DFT results

[RPBE//rev-vdW-DF2] CH₃CH₂OH on Me-amd-precovered Ir(111) (2.5 Me-amd/nm²), 1.61 nm² cell, Me-amd: N,N'-dimethylacetamidinate (remark: the same calculation in rev-vdW-DF2 missed its lab check on clean surfaces): adsorption energy, with more negative values meaning stronger binding = 0.09 eV